DFT-r2SCAN predicts that Mn substituting for Ir at the Σ5 (310)[001] symmetric tilt grain boundary in CsCl-type IrAl (substituting for Ir 2.1 Å from the boundary plane, one solute atom per 0.85 nm²) (remark: not checked against measurements) has a segregation energy relative to a substitutional site in bulk IrAl (negative = favorable segregation) of 0.44 eV.